Zr3MoAl2N2 [P3m1] | MACE-MPA-0 (machine-learned potential) | ΔEf -0.84 eV atom⁻¹
ScInN2 [P3m1] | PET-OMat-S (machine-learned potential) | frequency of the lowest Γ-point optical mode (negative values denote imaginary frequencies) 121.3 1/cm
TaW7 [Im-3m] | MACE-MPA-0 (machine-learned potential) (remark: without LO-TO splitting) | maximum zone-center phonon frequency (no LO-TO splitting) 205 1/cm
ordered Ga0.5Al0.5P [P-4m2], +2.4% equibiaxial strain in (110) | DFT (r2SCAN) | harmonic mean of the directional hole effective masses 0.279 m_e | ΔE vs. the undeformed cell 9.961 meV/atom | mean in-plane stress (negative in compression) 3.276 GPa
ZB indium(III) phosphide, uniaxial strain ∥ [110]: +1.2% | Vashishta (force field) | ΔE vs. the undeformed cell 0.929 meV/atom | uniaxial tensile stress (negative in compression) 0.979 GPa
Zr2TaWN2 [P4mm] | PET-OMat-S (machine-learned potential) (remark: without LO-TO splitting) | maximum zone-center phonon frequency (no LO-TO splitting) 504 1/cm
O3-sodium cobalt oxide, +1% equibiaxial strain in (0001) | DFT-PBE | electron band mass 1.14 m_e
TaNbCN [P3m1] | DFT-PBEsol | density 11.23 g cm⁻³ | nearest-neighbor distance averaged over all atoms 2.231 Å | a 2.994 Å | length of lattice vector c 5.709 Å | mean distance d_avg of the 6 nearest atoms from the Nb site 2.257 Å